First-principles data

With LDA, we obtain for ScGa3O6 in P-3m1 an electron band mass of 0.28 m₀.

With PBE+D3(BJ), we obtain for CdI2-type hafnium disulphide (-3% biaxial strain in the (0001) plane) an electron band mass of 0.42 m₀.

With PBEsol, we obtain for Ga4PAs3 in Pmm2 an electron band mass of 0.05 m₀. In experiments on GaP0.25As0.75 (alloy, F-43m), the electron mass is 0.15 m_e (5.7e+18 carriers per cm³, 300 K, n-type, reflectivity and Faraday rotation).

Calculations on orthorhombic Mg₂CdZn₂S₅ in Imm2, orthorhombic with r²SCAN+D3(BJ)-ATM yield an electron band mass of 0.24 m₀.

Calculations on hexagonal lithium peroxide with PBE yield an electron band mass of 0.92 m₀.

With r2SCAN, we obtain for rhombohedral Zr₄GeO₁₀ in R3̄m, rhombohedral an electron band mass of 3.86 m₀.

Calculations on rhombohedral Li₁₆Ta₂N₈O in R3̄, rhombohedral with PW91 yield an electron band mass of 0.81 m₀.

Calculations on rhombohedral ZnGeCl₆ in R3̄, rhombohedral with PBE yield an electron band mass of 0.54 m₀.

Calculations on Al2AsSb in P-4m2 (-2% uniaxial strain along [100]) with rVV10 yield an electron band mass of 0.13 m₀.

Calculations on monoclinic BaTiO₂S in Pm, monoclinic with r2SCAN (remark: doubtful) yield an electron band mass of 1.10 m₀.

Calculations on rhombohedral La₂PbSnO₆ in R3̄, rhombohedral with PBEsol yield an electron band mass of 0.96 m₀.

With GFN1-xTB (tight binding), we obtain for a two-dimensional crystal of B₂PN (-1.6% uniaxial strain along a shortest lattice vector) an electron band mass of 0.54 m₀.